Computed values

Q: What does r²SCAN give for the (101) surface plane of Al8Mn4Tb (I4/mmm)?
A: The surface formation energy is 1.64 J/m2.

Task: estimate the r2SCAN+rVV10 result for Gd3OSn (Pm-3m).
Answer: magnetic moment 0.00 μB per atom

Task: estimate the r²SCAN result for a dilute Ta solute in FeB-type HfB (Pnma).
Answer: solution energy of Ta relative to its pure element -0.17 eV, solution energy of Ta referenced to its chemical potential at saturation 0.00 eV and Ta impurity relaxation volume Ω_rel -3.9 Å^3

Task: estimate the r2SCAN+rVV10 result for Cl6NiSn (P-31c).
Answer: modulus of rigidity 12 GPa and Young's modulus 31 GPa

Q: What does r²SCAN give for AlPtZr (P-62m)?
A: The magnetic moment is 0.00 μB per atom.

Q: What does r²SCAN give for the (001) surface of Ni5InAl4 (P4/mmm) (no spin)?
A: The surface formation energy is 1.46 J/m2.

Task: estimate the HSE result for Bi2ClErO4 (P4/mmm) (remark: 4f levels left out).
Answer: calculated minimum direct energy gap 2.79 eV

Q: What does r2SCAN0 give for O28Si7WY8 (Cm) (remark: the magnetic order is undecided)?
A: The magnetic moment is 0.05 μB per atom.